Computed values

compound  symmetry  system  functional  remark  result
the gas-phase reaction Al(CH3CH(CH3)O)(CH3)2 + Si(OH)2(OSiH3)2 → Al(OSi(OH)(OSiH3)2)(CH3CH(CH3)O)(CH3) + CH4  -  second reactant: a molecular model of a geminal silanol; surface modeled: silica  transition-state theory with Eckart tunneling on ωB97M-V//ωB97X-D3(BJ)  not checked against measurements; overstated, as the saddle lies below the reactants  log10 of the fraction of collisions leading to reaction at 100 °C (high-pressure limit) -3.5; log10 of the fraction of collisions leading to reaction at 200 °C (high-pressure limit) -4.7; log10 of the fraction of collisions leading to reaction at 300 °C (high-pressure limit) -5.4; log10 of the fraction of collisions leading to reaction at 400 °C (high-pressure limit) -5.9
In-Zn-O in the amorphous phase (In:Zn at. ratio 1:5)  -  Zn atom (bonded to 4 O; 3.65 Å from the defect) at an O vacancy (charge +2; the missing O was bonded to 3 In; nearest metals In at 2.1 Å, In at 2.3 Å, In at 2.9 Å, Zn at 2.9 Å and Zn at 3.1 Å)  DFT-r2SCAN  such values missed their lab check; a learned potential made the glass; includes a lasting rearrangement of the glass; the sign means little, as η is near 1  nuclear quadrupole coupling constant C_Q of ⁶⁷Zn 22.1 MHz; EFG tensor asymmetry 0.91
fifth transition state in the aqueous cleavage of the Si-N bond of Si(NH2)3-NHSiH3 (a cluster model of silicon nitride) by water (helped by H2SO4)  -  3 further explicit waters, etchant at 1 mol/L, its parts already together, associative path; at this point: H transfer  ωB97M-V/SMD//B3LYP-D4  -  Wiberg bond index of the Si–N bond to the leaving group 0.68; IAO partial charge of the central Si 1.73 e; intrinsic atomic orbital (IAO) charge of the departing nitrogen -1.19 e
fluorinated α-Al2O3 (0001) surface with an F coverage of 15.3 nm⁻²  -  reaction Al(Me2amd)* + 2 F* → Al vacancy + AlF2(Me2amd)(g) (Me2amd = N,N'-dimethylacetamidinate) at a top Al atom (originally bonded to 3 O and 3 F), 1.37 nm² supercell  rev-vdW-DF2//r²SCAN+rVV10  not checked against measurements  E_des of the etch product 1.76 eV
bare Rh(111)  -  Ga atom (in CH3Ga; bonded to C, and to 3 Rh of the surface) of reacted GaMe3 (split into CH3Ga (on Rh) and 2 × CH3 (on Rh)), coverage 1.01 per nm²  PBEsol ΔSCF on r²SCAN+rVV10 geometries  not checked against measurements; other products may be lower  core-level Ga 2p3/2 binding-energy shift (relative to Ga bonded to 3 C in gaseous GaMe3, after adding the adsorbate-free surface's work function) -1.69 eV
Ge_2O≡Ge dangling bond near the Ge(001)/HfO2 interface  -  at a depth of 0.3 Å in Ge, measured from interface 2 between its lower (001) face and HfO2  HISS  one site in one model; the same calculation in HSE06 failed its lab check on Si and SiC  Fermi energy relative to the Ge VBM at which charge states 0 and -1 are equally stable 0.28 eV
first transition state in the aqueous cleavage of the Ge-O bond of Ge(OH)3-OGe(OH)3 (a cluster model of GeO2) by HF2⁻ with NH4⁺  -  3 further explicit waters, etchant at 1 mol/L, its parts already together, associative path; at this point: Ge-F forms  B3LYP-D4/C-PCM  -  length of the Ge–O bond to the leaving group 1.766 Å; magnitude of the imaginary wavenumber 117 cm⁻¹; r(Ge–F, forming) 2.402 Å; ∠(incoming group···central atom–leaving group) 82 deg
gas-phase reaction InH2(NMe2) → InH3 + MeN=CH2  -  -  transition-state theory on PBE0-D3(BJ)  not checked against measurements  common logarithm of the unimolecular rate coefficient in the high-pressure limit (s⁻¹), 200 °C -2.3; common logarithm of the unimolecular rate coefficient in the high-pressure limit (s⁻¹), 300 °C 0.4; common logarithm of the unimolecular rate coefficient in the high-pressure limit (s⁻¹), 400 °C 2.4
dried amorphous SiO2 substrate with exposed, strained silicon sites and 1.4 × 10¹⁴ free OH groups per cm²  -  F atom (in FXe; bonded to Xe; accepting an H bond from O) of reacted XeF2 (split into FXe (on O) and F (on Si)), surface coverage 0.69 nm⁻²  HSE06 ΔSCF on r²SCAN+rVV10 geometries  its lab check passed, but had no case like this; one small patch, and a learned potential made the glass; the surface is metastable, as it has a lower form; other products may be lower  binding energy E_b of the fluorine 1s level with respect to the vacuum level of the surface without adsorbates (calibrated to one measured line) 690.11 eV
splitting of Ge(OH)3-OSiH3 (model cluster for the oxide of SiGe) at its Ge–O bond with OH⁻ as the etchant in aqueous medium  -  1 M etchant, 3 more waters treated explicitly, associative channel  ωB97M-V/SMD//B3LYP-D4  this method missed its lab check  ΔG‡(25 °C, largest rise from reactants or any earlier minimum) 29.3 kJ mol⁻¹; lg(k/s⁻¹) per bond from Eyring theory at 25 °C and c(etchant) = 1 mol/L 7.7
amorphous In-Ga-Zn oxide (In:Ga:Zn = 2:2:1)  -  Zn atom (bonded to 4 O at 1.95 to 2.01 Å), defect-free, quenched sample 5  r²SCAN with semicore states  such values missed their lab check; a learned potential made the glass  nuclear quadrupole coupling constant C_Q of ⁶⁷Zn 20.0 MHz
In-Ga-O in the amorphous phase (In:Ga at. ratio 1:2)  -  O atom (bonded to 2 In and 2 Ga; 2.70 Å from the defect) at interstitial H (charge +1; as a hydroxyl; nearest metals Ga at 2.4 Å, In at 2.5 Å, Ga at 2.6 Å, In at 2.7 Å and Ga at 2.8 Å)  LAK on r²SCAN geometries  such values missed their lab check; a learned potential made the glass  C_Q (e²qQ/h) of ¹⁷O -2.58 MHz
sphalerite-type AlN with Ca and Ti occupying 16.7% and 16.7% of the cation sublattice, respectively  -  zero pressure, one Al32Ca8Ti8N48 SQS  DFT (LDA)  not checked against measurements  energy above the wurtzite phase 75.0 meV per formula unit
ordered In0.125Al0.875N  Cm  Ti in an interstitial position (Ti_{i}), ordered alloy  DFT-HSE06  a lower state may be missing; a further charge may be stable; this method missed its lab check  most positive stable charge 4 e; lowest stable charge state q 0.00 e
ordered In0.75Al0.25As  P-43m  Zn substitutional on In (ZnIn), ordered alloy  DFT-HSE06  -  closest zinc–arsenic distance, charge state -1 2.48 Å; Δr(Zn) from the lattice site, q = -1 0.00 Å
organosilicate glass (SiCOH) with CH3/Si = 1/3 (Si30C10O55H30 model)  -  reaction Si-CH3 + HCl → Si-Cl + CH4 of one molecule with one Si-CH3 bond, at one 1.84 Å bond picked for a low product, with the attacked Si bonded to 3 O and 1 C, and the leaving C to 3 H and 1 Si at angles of 111°, 111° and 111° to the bond, in the product  r²SCAN+rVV10  the glass is a bond-switching model  Bader charge on Si at the site of attack 3.20 e; partial charge (Bader) on the molecule's Cl -0.77 e
Σ3 (11-1)//(-1-15) asymmetric [1-10] tilt boundary of a rock-salt MgO bicrystal  -  -  DFT-r2SCAN  from thin grains and few k-points, so it can be tenths of an eV off; the two grains' band edges are offset, which narrows the gap  topmost occupied level with respect to the bulk VBM 0.20 eV; lowest unoccupied state energy referenced to the bulk conduction-band minimum -1.50 eV
the aqueous equilibrium [TiCl(OH)3(H2O)2] ⇌ [TiCl(OH)4]⁻ + H2O + H⁺  -  -  r²SCAN-D4/SMD//B3LYP-D4 with no outer waters and a literature proton hydration energy  the same calculation in ωB97M-V/SMD missed its lab check; the method's mean absolute error on like measurements is 4.0 log units  pKa value at 25 °C 3.7
gas-phase reaction SnH3(SiH3) → SnH2 + SiH4  -  -  PBE0-D3(BJ)  not checked against measurements  enthalpy of activation, ΔH‡, at T = 298 K for one step 135.2 kJ mol⁻¹; single-step entropy of the transition state relative to the reactants at 298 K and 1 bar 3 J/(mol K)
complexation reaction [GaF3(H2O)3] + F⁻ ⇌ [GaF4(H2O)2]⁻ + H2O in aqueous solution  -  -  ωB97M-V/SMD//B3LYP-D4 with no outer waters  this method missed its lab check; the method's mean absolute error on like measurements is 8.1 log units  log10 of the stability constant at 25 °C 14.6; standard Gibbs free energy change for the reaction at 25 °C -83.3 kJ mol⁻¹
bare Cu(111)  -  In atom (in C6H15InN; bonded to 2 C, and to 3 Cu of the surface) of reacted (3-dimethylaminopropyl)dimethylindium (split into C6H15InN (on Cu) and CH3 (on Cu)), coverage 1.14 per nm²  r²SCAN ΔSCF on r²SCAN+rVV10 geometries  not checked against measurements; other products may be lower  core-level In 3d5/2 binding-energy shift (relative to In bonded to 3 C and N in gaseous InMe2(dmp), after adding the adsorbate-free surface's work function) -0.61 eV; initial-state part of the In 3d5/2 shift (relative to In bonded to 3 C and N in gaseous InMe2(dmp), after adding the adsorbate-free surface's work function) 2.00 eV; final-state (screening) part of the In 3d5/2 shift (relative to In bonded to 3 C and N in gaseous InMe2(dmp), after adding the adsorbate-free surface's work function) -2.61 eV
reaction 2 RuCp2(g) + 3 SiH3CH3(g) → Ru2Si3(s) + 23/2 C2H2(g) + 15/2 H2(g)  -  -  ωB97M-V with measured sublimation enthalpies and rev-vdW-DF2's formation energy of the solid  this method missed its lab check  reaction enthalpy at 298 K 21.43 eV
amorphous phase of In-Ga-Zn-O with 3:1:1 cation stoichiometry  -  O atom (neighbours In at 2.13 Å (which has 5 O), Ga at 2.16 Å (5 O), In at 2.22 Å (5 O), In at 2.27 Å (5 O)), quenched structure 2, no defects  DFT-r2SCAN  not checked against measurements; a learned potential made the glass  initial-state oxygen 1s core-electron binding energy minus its mean value in the film without defects 0.23 eV
non-crystalline Ga2O3  -  Ga atom (neighbours O at 1.88, 1.90 and 1.92 Å; H at 1.71 Å; nearest metal Ga at 3.10 Å; 1.71 Å from the defect) at an O vacancy holding one H (charge 0; as H on metal; the missing O was bonded to 3 Ga; nearest metals Ga at 1.8 Å, Ga at 1.8 Å, Ga at 1.9 Å, Ga at 3.1 Å and Ga at 3.7 Å)  HSE06 on r²SCAN geometries  not checked against measurements; a learned potential made the glass; this method's Ga and In couplings were 30 to 70% too small in two measured radicals; the isotropic part lacks core polarization; this form is never the stable one in HSE06  ⁶⁹Ga Fermi-contact hyperfine constant 231 MHz; principal value of A(⁶⁹Ga) with the smallest magnitude 210 MHz; ⁶⁹Ga hyperfine coupling A_yy (intermediate-magnitude principal value) 213 MHz; ⁶⁹Ga hyperfine coupling A_zz (largest-magnitude principal value) 269 MHz